Formula & Space group & System & Functional & Remark & Result \\
\hline
bare α-Al₂O₃ (0001) substrate & - & surface O atom (bonded to 3 Al, and to Si of the adsorbate; 0.2 Å below the adsorbate-free surface's top heavy atom) beside reacted SiH2Cl2 (split into SiH2 (on O) and 2 × Cl (on Al)), adsorption density 0.73 nm⁻² & r2SCAN+rVV10 & other products may be lower & shortest O–Al bond length 1.79 Å; O-Al bond length (max) 1.93 Å; length of the O-Si bond to the adsorbed species 2.00 Å \\
Mo & Im-3m, no. 229 & Cu_Mo at the 71° mixed 1/2⟨111⟩ dislocation, Burgers vector b = 1/2⟨111⟩, ξ = ⟨111⟩, glide on (110), linear defect density of 1 per 8.1 Å & GGA-PBEsol & - & dNN(Cu) at the dislocation core 2.46 Å; Löwdin atomic charge of Cu at the dislocation core 0.61 e; separation between the most favourable binding site and the centre of the dislocation core 1.3 Å; Voronoi excess volume of its most favourable core site before segregation -3.4 % \\